Simulation summary

NiSbO2I in P21/m by r2SCAN+U+rVV10 shifted to the HSE06 gap => index of refraction along b at a wavelength of 589 nm 2.34, refractive index (589 nm, 26° from c) 2.48, refractive index at 589 nm in a direction 20° from the a axis 2.58
NaCu2AcF8 in I422 by r²SCAN => atomic volume 13.9 A^3/atom